Task: estimate the DFT-r2SCAN result for In substituting for Al at the (211) twin boundary in θ-CuAl2 (one solute atom per 0.74 nm²) (remark: not checked against measurements).
Answer: segregation energy from a substitutional site in bulk CuAl2 (negative if bound) (most stable site) -0.20 eV